{"compound": "Ga4P3As", "space_group": "Cc", "system": "Si substituting for P (site 1 of 3), 1 in 12", "method": "HSE06 hybrid DFT", "calculated energy gap between occupied and unoccupied states [eV]": 0.000}